* AuCsHg2I6 [P1, No. 1]: r2SCAN+rVV10 density 6.14 g/cm3, energy relative to the most stable decomposition products 30 meV per atom, energy of cohesion 2.04 eV/atom